{"formula": "La2CoSi", "sg": "R3m", "xc": "PBEsol", "min. optical phonon freq. at Γ (imag. as negative) [1/cm]": 54.51}
{"formula": "CaBi2ZrO6", "sg": "R3", "case": "Sn_{Bi} (site 2 of 2), substitution level 1/8", "xc": "r²SCAN", "substitution energy E_sub [eV]": 0.57}
{"formula": "1T-TiSe2", "xc": "LDA (VWN)", "density of states within about 0.4 eV of the Fermi energy [states/eV per atom]": 0.397}
{"formula": "Al4Hf2ZrC6", "sg": "R-3m", "case": "neutral H interstitial, 52-atom cell", "xc": "r²SCAN", "density of states within about 0.4 eV of the Fermi energy [states/eV per atom]": 0.084}
{"formula": "Ba2Ag4BiAs3", "sg": "P-4m2", "case": "neutral Kr_{i}, 30-atom supercell, referenced to the pure elements", "xc": "MS-PBEl", "remark": "doubtful: it includes the strain energy of another functional's geometry", "defect formation enthalpy ΔH_f [eV]": 4.54}
{"formula": "W3CoNiAl3", "sg": "P-62c", "xc": "PBEsol", "density of states within about 0.4 eV of the Fermi energy [states/eV per atom]": 0.778, "formation energy referenced to the P-62m phases of W3Co2Al3 and W3Ni2Al3 [meV/atom]": 3.510}
{"formula": "Ti3Pt3Ge2Si", "sg": "Imm2", "case": "neutral Ge-on-Ti antisite (site 1 of 2), 36-atom cell", "xc": "r²SCAN", "mean outward relaxation of the nearest neighbours around the defect [Å]": -0.034, "largest atomic shift in the host crystal [Å]": 0.071}
{"formula": "Au7Ag2In2", "sg": "C2/m", "xc": "HSE06", "calculated electronic band gap [eV]": 0.00}